Calculations on the ZrCl$_{4}$ + bare rutile GeO$_{2}$(110) system (undissociated, 0.93 molecules/nm²) with rev-vdW-DF2//r2SCAN+rVV10 (remark: not checked against measurements; depends on the slab's thickness) yield a ΔE$_{ads}$ (negative means binding) of -1.91 eV.
Calculations on one adsorbed Cl atom on the bare (100) surface of ZrN with r2SCAN+rVV10 (remark: the program warned about an electronic state) yield an adatom–Zr bond length (shortest) at the lowest-barrier diffusion transition state of 2.81 angstrom, a h$_{TS}$ of the easiest hop (zero at the clean surface's outermost atom) of 2.30 angstrom, a Bader charge at the transition state of the lowest-barrier hop of -0.79 e and an abs(m$_{s}$) of the adatom from Hirshfeld partitioning, saddle point of the lowest-barrier hop of 0.00 Bohr magnetons.
Calculations on Cd adatom on freestanding h-BN (monolayer) with a four-atom pore, made by removing one N and its three neighbours, with all 6 rim atoms replaced by O (adsorption minimum, periodically repeated 68-atom sheet) with r2SCAN+rVV10 yield a highest occupied eigenvalue aligned to the electrostatic vacuum potential on the atom's side of -4.92 eV and a lowest unoccupied eigenvalue aligned to the electrostatic vacuum potential on the atom's side of -1.05 eV.
With RPBE at r2SCAN's lattice, we obtain for an O interstitial defect next to a Sb atom occupying a Si lattice site in zinc-blende Si$_{0.5}$Ge$_{0.5}$ (an ordered alloy, charge -1, Cs symmetry, local vibrational mode: the highest of 8, an asymmetric Si-O-Si stretch) a harmonic vibrational frequency (64-site supercell, single k-point) of 600 cm-1.
With HSE06, we obtain for Fe on Ge's site in diamond-cubic Ge in Fd-3m (at the measured lattice, charge -2, spin 2, about D2d symmetry, nucleus: Ge with 4 Ge at 2.44 to 2.45 Å, 6.18 Å from the atom with the most spin, mean of 8 alike) (remark: the isotropic part lacks core polarization) a ⁷³Ge A-tensor principal component with the smallest absolute value of -1.91 MHz, a principal HFCC A(⁷³Ge), intermediate in magnitude of -1.94 MHz and a largest-magnitude principal value of the ⁷³Ge hyperfine tensor of -2.31 MHz.
With PBEsol, we obtain for a single Re adatom on β-Si3N4(10-10) with 4.5 NH2 and 4.5 NH per nm² (unreacted with the surface) (remark: the same calculation in r2SCAN+rVV10 missed its lab check) a binding energy relative to the free atom (positive = bound) of 0.67 eV.
With B3LYP-D4/C-PCM with no outer waters, we obtain for [Ti(NH$_{3}$)(OH)$_{4}$(H$_{2}$O)] dissolved in water (six-coordinate, distorted octahedral, singlet spin state) a largest harmonic vibrational wave number ν̃ of 3844 cm-1.
Calculations on an O atom (bonded to 4 Ga; 2.97 Å from the defect) at interstitial H (charge -1; as H on metal; nearest metals Ga at 1.6 Å, Ga at 2.0 Å, Ga at 2.7 Å, Ga at 2.9 Å and Ga at 2.9 Å) in amorphous Ga2O3 with r2SCAN (remark: such values missed their lab check; a learned potential made the glass; usually not the lowest form at this charge) yield a ¹⁷O quadrupole coupling constant (C_Q) of 1.66 MHz and an electric-field-gradient (EFG) asymmetry η of 0.87.